Computed values

[PET-OMAD-S (machine-learned potential)] SrAg3Ga2 in P6/mmm: elastic modulus C44 = 28.21 GPa, ν_VRH = 0.321, polycrystalline longitudinal sound velocity = 3.680 km s⁻¹, transverse sound velocity v_t of the polycrystalline aggregate = 1.889 km s⁻¹, Debye temperature from elastic wave velocities = 231.8 K
[MACE-MPA-0 (machine-learned potential)] CaAg2TiS4 in I-4, no. 82: elastic modulus C44 = 10.97 GPa, ν_VRH = 0.402, polycrystalline longitudinal sound velocity = 4.033 km s⁻¹, transverse sound velocity v_t of the polycrystalline aggregate = 1.635 km s⁻¹, Debye temperature from elastic wave velocities = 187.4 K
[PET-OMat-S (machine-learned potential)] V8Rh in I4/mmm: elastic modulus C44 = 44.27 GPa, ν_VRH = 0.369, polycrystalline longitudinal sound velocity = 6.090 km s⁻¹, transverse sound velocity v_t of the polycrystalline aggregate = 2.772 km s⁻¹, Debye temperature from elastic wave velocities = 391.3 K
[optB88-vdW] ordered Ga0.75Al0.25Sb0.25As0.75 in P3m1, no. 156: elastic modulus C44 = 29.03 GPa, ν_VRH = 0.240, Vickers hardness (empirical model) = 5.270 GPa, polycrystalline longitudinal sound velocity = 4.642 km s⁻¹, transverse sound velocity v_t of the polycrystalline aggregate = 2.715 km s⁻¹, Debye temperature from elastic wave velocities = 304.4 K
[PET-OMAD-S (machine-learned potential)] Al3AsSb2 in P3m1: elastic modulus C44 = 26.22 GPa, ν_VRH = 0.269, Vickers hardness (empirical model) = 4.470 GPa, polycrystalline longitudinal sound velocity = 4.783 km s⁻¹, transverse sound velocity v_t of the polycrystalline aggregate = 2.688 km s⁻¹, Debye temperature from elastic wave velocities = 296.9 K
[SevenNet-0 (machine-learned potential)] LaIr3Zn2 in P6/mmm, no. 191: elastic modulus C44 = 30.64 GPa, ν_VRH = 0.389, polycrystalline longitudinal sound velocity = 3.894 km s⁻¹, transverse sound velocity v_t of the polycrystalline aggregate = 1.660 km s⁻¹, Debye temperature from elastic wave velocities = 212.9 K
[PET-OMat-S (machine-learned potential)] Ba2Cu2CoO2Se2 in I4/mmm (remark: doubtful: it relaxed to a cell whose proportions differ from the given one's by over 8%): elastic modulus C44 = 11.46 GPa, ν_VRH = 0.360, polycrystalline longitudinal sound velocity = 3.966 km s⁻¹, transverse sound velocity v_t of the polycrystalline aggregate = 1.857 km s⁻¹, Debye temperature from elastic wave velocities = 233.6 K
[PET-OMat-S (machine-learned potential)] Nb6WZn in I4/mmm, no. 139: elastic modulus C44 = 22.95 GPa, ν_VRH = 0.416, polycrystalline longitudinal sound velocity = 4.694 km s⁻¹, transverse sound velocity v_t of the polycrystalline aggregate = 1.777 km s⁻¹, Debye temperature from elastic wave velocities = 230.5 K
[PET-MAD-S 1.6 (machine-learned potential)] W4Nb2C3Si3 in P3m1, no. 156: elastic modulus C44 = 170.0 GPa, ν_VRH = 0.284, polycrystalline longitudinal sound velocity = 5.935 km s⁻¹, transverse sound velocity v_t of the polycrystalline aggregate = 3.258 km s⁻¹, Debye temperature from elastic wave velocities = 460.5 K
[MACE-MPA-0 (machine-learned potential)] Cu2In2Sb in P-3m1, no. 164: elastic modulus C44 = 12.76 GPa, ν_VRH = 0.416, polycrystalline longitudinal sound velocity = 3.013 km s⁻¹, transverse sound velocity v_t of the polycrystalline aggregate = 1.144 km s⁻¹, Debye temperature from elastic wave velocities = 138.7 K
[PET-OMAD-S (machine-learned potential)] TiAgAl5 in P4/mmm, no. 123 (remark: doubtful: it relaxed to a cell whose proportions differ from the given one's by over 8%): elastic modulus C44 = 48.74 GPa, ν_VRH = 0.345, polycrystalline longitudinal sound velocity = 5.844 km s⁻¹, transverse sound velocity v_t of the polycrystalline aggregate = 2.845 km s⁻¹, Debye temperature from elastic wave velocities = 371.7 K
[PET-OMat-S+D3(BJ) (machine-learned potential)] CdGa4P4Se in R3m, no. 160: elastic modulus C44 = 6.95 GPa, ν_VRH = 0.366
[SevenNet-l3i5 (machine-learned potential)] Cs2POF5 in I4mm: elastic modulus C44 = 5.76 GPa, ν_VRH = 0.335, polycrystalline longitudinal sound velocity = 2.556 km s⁻¹, transverse sound velocity v_t of the polycrystalline aggregate = 1.273 km s⁻¹, Debye temperature from elastic wave velocities = 155.3 K
[Stillinger-Weber (force field)] ordered HgSe0.2Te0.8 in I-4, no. 82: elastic modulus C44 = 18.39 GPa, ν_VRH = 0.346, polycrystalline longitudinal sound velocity = 2.808 km s⁻¹, transverse sound velocity v_t of the polycrystalline aggregate = 1.363 km s⁻¹, Debye temperature from elastic wave velocities = 142.9 K
[SevenNet-0 (machine-learned potential)] Mg2ZrCu in P4/mmm (remark: doubtful: it relaxed to a cell whose proportions differ from the given one's by over 8%): elastic modulus C44 = 36.46 GPa, ν_VRH = 0.372, polycrystalline longitudinal sound velocity = 4.458 km s⁻¹, transverse sound velocity v_t of the polycrystalline aggregate = 2.009 km s⁻¹, Debye temperature from elastic wave velocities = 256.7 K
[PET-OMAD-S (machine-learned potential)] ordered Sc0.6In0.4N in R-3m, no. 166: elastic modulus C44 = 89.75 GPa, ν_VRH = 0.257, polycrystalline longitudinal sound velocity = 7.394 km s⁻¹, transverse sound velocity v_t of the polycrystalline aggregate = 4.231 km s⁻¹, Debye temperature from elastic wave velocities = 616.4 K
[PET-OMat-S (machine-learned potential)] LaPt2Al in R-3m, no. 166: elastic modulus C44 = 26.07 GPa, ν_VRH = 0.346, polycrystalline longitudinal sound velocity = 3.651 km s⁻¹, transverse sound velocity v_t of the polycrystalline aggregate = 1.770 km s⁻¹, Debye temperature from elastic wave velocities = 214.0 K
[HSE06] Ni2AuIn in P4/mmm, no. 123: elastic modulus C44 = 94.14 GPa, ν_VRH = 0.320, polycrystalline longitudinal sound velocity = 4.425 km s⁻¹, transverse sound velocity v_t of the polycrystalline aggregate = 2.278 km s⁻¹, Debye temperature from elastic wave velocities = 312.3 K
[LDA] NaCaBi in F-43m: elastic modulus C44 = 15.07 GPa, ν_VRH = 0.280, polycrystalline longitudinal sound velocity = 3.300 km s⁻¹, transverse sound velocity v_t of the polycrystalline aggregate = 1.825 km s⁻¹, Debye temperature from elastic wave velocities = 189.6 K
[PBEsol] chalcopyrite CuTlSe2: elastic modulus C44 = 27.37 GPa, highest Gamma-point phonon wavenumber of the calculated cell = 203.2 cm^-1, ν_VRH = 0.349, polycrystalline longitudinal sound velocity = 3.408 km s⁻¹, transverse sound velocity v_t of the polycrystalline aggregate = 1.641 km s⁻¹, Debye temperature from elastic wave velocities = 187.4 K
[SevenNet-l3i5+D3(BJ) (machine-learned potential)] SrSnSO6 in P312, no. 149: elastic modulus C44 = 42.15 GPa, ν_VRH = 0.309, polycrystalline longitudinal sound velocity = 6.013 km s⁻¹, transverse sound velocity v_t of the polycrystalline aggregate = 3.163 km s⁻¹, Debye temperature from elastic wave velocities = 447.6 K
[PET-OMAD-S (machine-learned potential)] KNaTeCl6 in P312, no. 149: elastic modulus C44 = 4.24 GPa, highest Gamma-point phonon wavenumber of the calculated cell = 272.2 cm^-1, ν_VRH = 0.364, polycrystalline longitudinal sound velocity = 2.421 km s⁻¹, transverse sound velocity v_t of the polycrystalline aggregate = 1.120 km s⁻¹, Debye temperature from elastic wave velocities = 119.5 K
[PET-OMAD-S (machine-learned potential)] α-boron in R-3m, no. 166, external pressure of 2.5 GPa: elastic modulus C44 = 218.3 GPa, ν_VRH = 0.109, polycrystalline longitudinal sound velocity = 13.89 km s⁻¹, transverse sound velocity v_t of the polycrystalline aggregate = 9.199 km s⁻¹, Debye temperature from elastic wave velocities = 1561 K; vs measured: B (phase not stated) at ambient pressure: Poisson's ratio 0.089, longitudinal speed of sound 14.2 km/s (ceramic, ultrasonic velocity), transverse speed of sound 9 km/s, Debye temperature 1250 K (mean value)
[SevenNet-0+D3(BJ) (machine-learned potential)] CsNaAg2Te2 in P-3m1: elastic modulus C44 = 9.53 GPa, ν_VRH = 0.326, polycrystalline longitudinal sound velocity = 2.546 km s⁻¹, transverse sound velocity v_t of the polycrystalline aggregate = 1.293 km s⁻¹, Debye temperature from elastic wave velocities = 138.9 K